Computed values

At the r²SCAN level, AlGaSe4Zn (Imma, no. 74) shows a hole effective mass (harmonic mean over directions) of 0.554 m_e, a polycrystalline shear modulus in the Voigt-Reuss-Hill approximation of 35.18 GPa, a VRH-averaged elastic modulus E of 91.28 GPa, a Γ-point frequency of the computational cell's topmost phonon branch of 350.2 cm⁻¹, a ΔE_mix vs. Fd-3m ZnGa2Se4 and Fd-3m ZnAl2Se4 of 0.863 meV per atom and a νH of 0.297.
At the r²SCAN level, ordered Cd0.75Mg0.125Zn0.125S0.75Se0.25 (Fmm2, no. 42) shows a hole effective mass (harmonic mean over directions) of 0.393 m_e and a ΔE_mix vs. Pmm2 Cd3ZnS3Se and Pmm2 Cd3MgS3Se of -0.321 meV per atom.
At the AK13 level, ordered ZnS0.2Se0.8 (I-4, no. 82) shows a hole effective mass (harmonic mean over directions) of 0.415 m_e.
At the r²SCAN level, Ag2BGaS4 (C2, no. 5) shows a hole effective mass (harmonic mean over directions) of 0.844 m_e.
According to AM05, ordered SrBiCuS2Te0.5Se0.5 (Amm2, no. 38) has a hole effective mass (harmonic mean over directions) of 0.626 m_e.
At the PBEsol level, Al2As2Ga3N3 (C2, no. 5) (remark: doubtful) shows a hole effective mass (harmonic mean over directions) of 1.279 m_e.
According to EV93, As3BiCa8O2 (Amm2, no. 38) has a hole effective mass (harmonic mean over directions) of 0.331 m_e.
At the r²SCAN level, In3Al2SbAs4 (Cm) shows a hole effective mass (harmonic mean over directions) of 0.337 m_e.
At the PBEsol level, BaCdCs2S4Zn (Cm, no. 8) (remark: doubtful) shows a hole effective mass (harmonic mean over directions) of 0.930 m_e.
According to PBEsol, BaAl2S4 (I422) (remark: doubtful) has a hole effective mass (harmonic mean over directions) of 1.135 m_e.
According to HSEsol, AgAuCs2F6 (I4/mmm, no. 139) has a hole effective mass (harmonic mean over directions) of 1.520 m_e.
At the rev-vdW-DF2 level, a two-dimensional (2D) nanosheet of AsSSi (P-1, no. 2) (4-layer) shows a hole effective mass (harmonic mean over directions) of 3.132 m_e.
According to optB88-vdW, a sheet of SnPtSe4 (C2/m) (1 layer) has a hole effective mass (harmonic mean over directions) of 0.465 m_e.
At the TASK level, FrLiSe2Zn (I-4m2, no. 119) shows a hole effective mass (harmonic mean over directions) of 0.672 m_e.
According to r2SCAN+D3(BJ), Ga2SeTe4 (C2/m, no. 12) has a hole effective mass (harmonic mean over directions) of 0.316 m_e, a polycrystalline shear modulus in the Voigt-Reuss-Hill approximation of 14.07 GPa, a VRH-averaged elastic modulus E of 34.44 GPa and a νH of 0.224.
According to r²SCAN, ordered Zn2.5Cd0.5BeS2Te2 (Cm, no. 8) has a hole effective mass (harmonic mean over directions) of 0.306 m_e and a ΔE_mix vs. Pm Cd3BeS2Te2 and Pm Zn3BeS2Te2 of -0.473 meV per atom.
At the r²SCAN level, GaAl3P2As2 (Amm2) shows a hole effective mass (harmonic mean over directions) of 0.296 m_e, a polycrystalline shear modulus in the Voigt-Reuss-Hill approximation of 49.13 GPa, a VRH-averaged elastic modulus E of 122.9 GPa, a νH of 0.251, a HV (empirical estimate) of 7.419 GPa and a polycrystalline longitudinal sound velocity of 6.518 km s⁻¹.
At the LMBJ level, Ba2CaOP2Sr (Immm, no. 71) shows a hole effective mass (harmonic mean over directions) of 0.435 m_e.
At the PBEsol level, AsI5Pb4 (C2/m, no. 12) shows a hole effective mass (harmonic mean over directions) of 0.197 m_e, a polycrystalline shear modulus in the Voigt-Reuss-Hill approximation of 9.86 GPa, a VRH-averaged elastic modulus E of 24.81 GPa, a νH of 0.258 and a polycrystalline longitudinal sound velocity of 2.123 km s⁻¹.
At the WC level, ZnCd2In3P3Se3 (Cm) shows a hole effective mass (harmonic mean over directions) of 0.140 m_e and a ΔE_mix vs. R3m CdInPSe and R3m ZnInPSe of -1.545 meV per atom.
At the optB88-vdW level, a two-dimensional (2D) nanosheet of PtS6SnZr (Cm, no. 8) (2-layer) shows a hole effective mass (harmonic mean over directions) of 0.379 m_e.
According to revTPSS, AgBO2 (I-42d, no. 122) (remark: doubtful) has a hole effective mass (harmonic mean over directions) of 2.311 m_e.
At the mBEEF level, chalcopyrite CdSiAs2 (I-42d) shows a hole effective mass (harmonic mean over directions) of 0.181 m_e.
According to rSCAN, BiLa2O8Sb (C2, no. 5) (remark: doubtful) has a hole effective mass (harmonic mean over directions) of 1.993 m_e.